Simulation summary

When Pd1 Pt1 Sr6 (R3̄) is calculated with r2SCAN, the number of electrons in occupied 4d states per Pd atom is 9.8, the DOS-weighted average of E − EF over occupied Pd 4d states is -2.89 eV, the number of electrons in occupied 5d states per Pt atom is 9.6 and the DOS-weighted average of E − EF over occupied Pt 5d states is -3.01 eV.